- Zr6MnBi2 (P-62m, #189), double counting: fixed, bands: pbesol, kelvin: 600: PBEsol+DMFT at 600 K with a fixed double counting, paramagnetic paramagnet's gap by DMFT 0.0 eV, mass enhancement by DMFT 1.36, electronic heat capacity coefficient γ by DMFT, per formula unit 38.9 mJ/(mol K²), paramagnet's largest lasting local moment along one axis by DMFT 1.19 μB, largest instantaneous local moment along one axis by DMFT 2.34 μB
- TiNb4S8 (P6_3/mmc, #194), double counting: fixed, bands: pbesol, kelvin: 600: PBEsol+DMFT at 600 K with a fixed double counting, paramagnetic paramagnet's gap by DMFT 0.0 eV, mass enhancement by DMFT 1.59, electronic heat capacity coefficient γ by DMFT, per formula unit 17.2 mJ/(mol K²), paramagnet's largest lasting local moment along one axis by DMFT 0.56 μB, largest instantaneous local moment along one axis by DMFT 1.67 μB
- Zr2MoO6 (P2_1/c, #14): r2SCAN volume 12.4 Å³ per atom
- In3BiTe (P21/m): r2SCAN+rVV10 density 7.10 g/cm³, energy above competing phases 81 meV/atom, cohesive energy 2.71 eV/atom, states at Fermi level 0.02 per eV per atom
- Cs4AgCu4ZnHf2F24 (C2/m, #12): r2SCAN+U shear modulus 17 GPa, Young's modulus 44 GPa
- FeB3 (C2/m, #12): r2SCAN shear modulus 130 GPa, Young's modulus 324 GPa
- LaMo3N5 (Cmcm, #63): r2SCAN net magnetic moment 0.00 μB per atom
- ScNb(BO3)2 (R-3): r2SCAN net magnetic moment 0.00 μB per atom
- orthorhombic BiCrO3: r2SCAN+U formation energy -1.85 eV per atom
- BaFeTaO5 (P-1): r2SCAN+U calculated band gap 2.37 eV
- TlFeTe2 (I-42d, #122): r2SCAN+rVV10 density 6.64 g/cm³, energy above competing phases 92 meV/atom, cohesive energy 3.18 eV/atom
- Nb2B (I4/mcm): r2SCAN volume 13.7 Å³ per atom